Computed values

Calculations on triclinic V₂OF₅ [P1, No. 1] with r2SCAN+U yield an electron density-of-states effective mass of 12 m₀, a conduction-band effective DOS at 300 K of 1e+21 cm^-3, an energy distance to the next-lowest conduction band with the same spin orientation of 0.02 eV, an absolute energy difference between the majority- and minority-spin conduction band edges of 1.06 eV, a hole effective mass mh* of 8.6 m₀ and an effective hole mass for density of states calculations of 6.1 m₀.
Calculations on tetragonal LuCu₄Al₈ [I4/mmm, No. 139] with r2SCAN yield an enthalpy of formation of -0.32 eV atom⁻¹.